formula & space group & system & functional & K$_{0}$ [GPa] \\
\hline
rhenium(II) oxide & No. 221 & - & DFT-PBE & 313 \\
IrCuS$_{3}$ & No. 51 & - & DFT (r2SCAN) & 119 \\
Ni3ZnB2 & C2/m & - & DFT (r2SCAN) & 216 \\
Ta3Mo2C4 & P-3m1 & no spin & DFT (r2SCAN) & 308 \\
Ti5B4N3 & P-3m1 & - & DFT-PBE & 263 \\
Ga$_{4}$PtSc & No. 63 & no spin & DFT (r2SCAN) & 107 \\
Al$_{3}$Ta$_{4}$ & No. 191 & - & DFT (r2SCAN) & 183 \\
tantalum orthoborate & No. 88 & - & DFT (r2SCAN) & 320 \\
Al$_{6}$LuGd & No. 225 & - & DFT (r2SCAN) & 84 \\
SrAl2 & Imma & - & DFT (r2SCAN) & 47 \\
GaCuNd & No. 62 & - & DFT-PBE & 66 \\
VNiCsF$_{6}$ & No. 74 & - & r2SCAN+U & 59 \\
Be3B2O6 & R3 & - & DFT (r2SCAN) & 209 \\
LiLuPb & F-43m & - & DFT (r2SCAN) & 51 \\
GdZrNbB6 & P63/mmc & - & DFT (r2SCAN) & 226 \\
Cs$_{3}$OI & No. 194 & - & r2SCAN+rVV10 & 13 \\